r²SCAN run on Ag2SiS3 (Cmc21) finished: cell volume per atom = 21.2 Å³ per atom
PET-MAD-S 1.6 (machine-learned potential) run on La4SbTe3 (Cmmm) finished: cell volume per atom = 34.2 Å³ per atom
r²SCAN run on Y3Pd2Mg4 (C2/m), keeping the Y3Pd2Zn4 lattice finished: ⟨d_NN⟩ = 2.705 Å, mean distance between the magnesium site and the 3 closest atoms = 2.637 Å
SG4 run on Ru6In5P (Immm) finished: DOS within ~0.4 eV of E_F = 0.808 states/eV per atom
MACE-MPA-0 (machine-learned potential) run on Ru2Ga2Ge (P-3m1) finished: bulk modulus K = 135 GPa
MACE-MPA-0 (machine-learned potential) run on BaFe2Si (P63/mmc) finished: G_Hill = 34.70 GPa, Young's modulus (Voigt–Reuss–Hill average) = 89.83 GPa, single-crystal elastic constant C11 = 182.5 GPa, single-crystal elastic constant C12 = 78.75 GPa, single-crystal elastic constant C13 = 23.44 GPa, single-crystal elastic constant C33 = 95.60 GPa
HSE06 run on Rb2TeCl4Br2 (I4/mmm), under uniaxial strain of -1.6% in the [110] direction finished: calculated VBM–CBM gap = 2.99 eV
r²SCAN run on WMoNi2 (P4/mmm) finished: cell volume per atom = 13.1 Å³ per atom